hybrid DFT (HSE06) gives free-standing 2H-phase WSe2 monolayer with one Se atom replaced by CH2 (remark: not checked against measurements) a formation energy when neutral (from graphite, H2 gas and solid Se) of 1.83 eV. rev-vdW-DF2 gives a vacancy of Se beside a vacancy of Se across the layer in free-standing monolayer 2H-MoSe2 (remark: not checked against measurements) a formation energy for q = 0 with μ_Se = E(bulk Se) of 4.97 eV, a formation energy at q = 0 under molybdenum-rich conditions of 3.12 eV and a formation energy at q = 0 under selenium-rich conditions of 4.97 eV. rev-vdW-DF2 predicts that N on S's site beside N on S's site in the same plane in free-standing monolayer 2H-WS2 (remark: a lower bound, as the guest's own compounds aren't counted; not checked against measurements) has an E_f (q = 0, W-rich, μ_N from N2 gas) of 0.46 eV and an E_f (q = 0, S-rich, μ_N from N2 gas) of 2.95 eV. rev-vdW-DF2 predicts that Pt adsorbed on free-standing single-layer 2H-MoS2 (remark: not checked against measurements) has a zero-charge defect formation energy, bulk fcc platinum reservoir of 2.81 eV. r2SCAN+rVV10 predicts that Mo-substitutional Fe in freestanding ML 2H-MoTe2 (remark: not checked against measurements) has an E_f (q = 0) relative to bcc Fe and bcc Mo of 1.92 eV. r2SCAN+rVV10 predicts that an adjacent top–bottom Se vacancy pair in free-standing monolayer 1T-SnSe2 (remark: depends on the cell's size; not checked against measurements) has a formation energy for q = 0 with μ_Se = E(bulk Se) of 2.17 eV, a formation energy at q = 0 under tin-rich conditions of 1.06 eV and a formation energy at q = 0 under selenium-rich conditions of 2.17 eV. hybrid DFT (HSE06) predicts that arsenic atom replacing tin in a free-standing 1T-SnS2 monolayer (remark: a lower bound, as the guest's own compounds aren't counted; not checked against measurements) has a Sn-rich formation energy for charge state q = 0, with arsenic supplied from solid As of 2.00 eV and a S-rich formation energy for charge state q = 0, with arsenic supplied from solid As of 0.64 eV. r2SCAN+rVV10 predicts that Bi on In's site in free-standing monolayer InSe (remark: a lower bound, as the guest's own compounds aren't counted; not checked against measurements) has an In-rich formation energy for charge state q = 0, with bismuth supplied from solid Bi of 1.81 eV and a Se-rich formation energy for charge state q = 0, with bismuth supplied from solid Bi of 0.61 eV. hybrid DFT (HSE06) predicts that niobium atom replacing platinum in a free-standing 1T-PtSe2 monolayer (remark: a hybrid suits the metal reservoir poorly; not checked against measurements) has a formation energy when neutral (from bcc Nb and fcc Pt) of -0.53 eV. rev-vdW-DF2 predicts that C on B's site beside C on N's site in free-standing monolayer h-BN (remark: not checked against measurements) has a formation energy when neutral (from graphite, α-B and N2 gas) of 4.68 eV.